First-principles data

PbCu5Pt2O12 in Pn-3 by r²SCAN → density 8.96 g/cm³, energy above competing phases 43 meV/atom, cohesive energy 4.09 eV/atom, states at Fermi level 0.34 per eV per atom
Tc<sub>2</sub>Nb<sub>2</sub>Sc in I4/mmm by r²SCAN → density 8.39 g/cm³, energy above competing phases 10 meV/atom, cohesive energy 6.23 eV/atom, states at Fermi level 0.62 per eV per atom
Pt<sub>3</sub>Mo<sub>3</sub>C in C2/m by r²SCAN → density 15.08 g/cm³, energy above competing phases 102 meV/atom, cohesive energy 6.14 eV/atom, states at Fermi level 0.58 per eV per atom
V<sub>11</sub>AuAg<sub>12</sub>F<sub>72</sub> in P2/m by r²SCAN → density 3.99 g/cm³, energy above competing phases 13 meV/atom, cohesive energy 4.02 eV/atom
Ga<sub>4</sub>IrRbGe<sub>2</sub> in P4/mmm by r²SCAN → density 7.30 g/cm³, energy above competing phases 75 meV/atom, cohesive energy 3.60 eV/atom, states at Fermi level 0.36 per eV per atom
PtIrGe<sub>2</sub> in Pmn2<sub>1</sub> by r²SCAN → density 13.90 g/cm³, energy above competing phases 7 meV/atom, cohesive energy 5.59 eV/atom, states at Fermi level 0.14 per eV per atom
CoLiP in P4/nmm by r²SCAN → density 4.10 g/cm³, energy above competing phases 18 meV/atom, cohesive energy 3.88 eV/atom, states at Fermi level 0.39 per eV per atom
ordered W<sub>0.5</sub>Mo<sub>0.5</sub>S<sub>2</sub> in Pmn2<sub>1</sub> by r²SCAN → density 5.92 g/cm³, cohesive energy 5.18 eV/atom
P<sub>15</sub>S<sub>2</sub> in Pc by r²SCAN+rVV10 → density 2.44 g/cm³, energy above competing phases 33 meV/atom, cohesive energy 3.50 eV/atom
InTa<sub>8</sub>Te in P4/nmm by r²SCAN+rVV10 → density 14.57 g/cm³, energy above competing phases 17 meV/atom, cohesive energy 7.26 eV/atom, states at Fermi level 0.67 per eV per atom
Al<sub>9</sub>Zn<sub>3</sub>Ca<sub>3</sub>Te<sub>20</sub> in R3 by r²SCAN → density 4.56 g/cm³, cohesive energy 3.29 eV/atom, states at Fermi level 0.342 per eV per atom
Cu<sub>3</sub>O in P-31m by SCAN → density 8.07 g/cm³, states at Fermi level 0.21 per eV per atom
Sc6Hf2WC8 in P-31m by r²SCAN → density 6.74 g/cm³, energy above competing phases 52 meV/atom, cohesive energy 6.90 eV/atom, states at Fermi level 0.15 per eV per atom
Hg<sub>2</sub>Ti<sub>3</sub>C<sub>2</sub> in R-3m by r²SCAN → density 9.37 g/cm³, energy above competing phases -22 meV/atom, cohesive energy 5.02 eV/atom, states at Fermi level 0.29 per eV per atom
W<sub>16</sub>O<sub>49</sub> in P1 by r²SCAN → density 7.21 g/cm³, energy above competing phases 27 meV/atom, cohesive energy 6.35 eV/atom
In<sub>2</sub>CuPt<sub>2</sub>Hf<sub>3</sub>Sb in I-4m2 by r²SCAN → density 11.90 g/cm³, energy above competing phases 28 meV/atom, cohesive energy 5.38 eV/atom
W<sub>2</sub>BiS<sub>4</sub>Cl<sub>3</sub> in P312 by r²SCAN → density 5.45 g/cm³, energy above competing phases 31 meV/atom, cohesive energy 4.37 eV/atom
CuGe<sub>10</sub>MoTe<sub>8</sub>Se<sub>4</sub> in P3m1 by r²SCAN+rVV10 → density 6.08 g/cm³, energy above competing phases 132 meV/atom, cohesive energy 3.45 eV/atom
SiC<sub>4</sub>H<sub>12</sub> in I-43m by r²SCAN → density 0.76 g/cm³, cohesive energy 3.94 eV/atom
ordered In<sub>0.375</sub>Ga<sub>0.375</sub>Al<sub>0.25</sub>As in I-43m by r²SCAN+rVV10 → density 5.11 g/cm³, energy above competing phases 15 meV/atom, cohesive energy 3.50 eV/atom
Nb<sub>4</sub>HfSi<sub>2</sub>Sb in C2/m by r²SCAN → density 8.69 g/cm³, energy above competing phases 57 meV/atom, cohesive energy 6.11 eV/atom, states at Fermi level 0.55 per eV per atom
NiBa<sub>3</sub>O<sub>4</sub> in R-3 by r²SCAN+U+rVV10 → density 6.08 g/cm³, energy above competing phases 34 meV/atom
TaPt10Cu4 in I4/m by r²SCAN → density 18.25 g/cm³, energy above competing phases 41 meV/atom, cohesive energy 5.67 eV/atom, states at Fermi level 0.48 per eV per atom
Ru<sub>4</sub>Sm<sub>3</sub>Ge<sub>13</sub> in P-4m2 by r²SCAN → density 7.22 g/cm³, energy above competing phases 100 meV/atom, states at Fermi level 0.30 per eV per atom